With HSE12s, we obtain for intermetallic Co6ZnGaSn4 in P6/mmm a calculated VBM–CBM gap of 0.00 eV.
Calculations on Bi4Te4SeS in P2/m with HISS yield a calculated VBM–CBM gap of 0.89 eV.
Calculations on In2CN2O2 in P63/mmc with DD-RSH-CAM yield a calculated VBM–CBM gap of 4.17 eV.
Calculations on the yttrium niobium silicide YNbSi in P4/nmm with PBEsol+SOC yield a calculated VBM–CBM gap of 0.00 eV.
Calculations on AgCuRbFrTe2 in C2/m with HSE06 yield a calculated VBM–CBM gap of 1.25 eV.
Calculations on the lanthanum iron silicide LaFeSi3 in I4mm with HSE06 yield a calculated VBM–CBM gap of 0.00 eV.
With r²SCAN+rVV10, we obtain for InTi4O2S in P-6m2 (on the lattice of Ti4InN2S) a calculated VBM–CBM gap of 0.00 eV.
Calculations on SrCd2Ag3 in P6/mmm with HSE06 yield a calculated VBM–CBM gap of 0.00 eV.
Calculations on the lead cadmium sulfide Pb4CdS5 in R-3m with B1WC yield a calculated VBM–CBM gap of 0.99 eV.
Calculations on intermetallic OsAu5 in Cmmm with HSE06 yield a calculated VBM–CBM gap of 0.00 eV.
Calculations on GaIn3As3Sb in R3m with SG4 yield a calculated VBM–CBM gap of 0.00 eV.
With GW (G0W0 from PBE), we obtain for β-NaS a calculated VBM–CBM gap of 2.96 eV.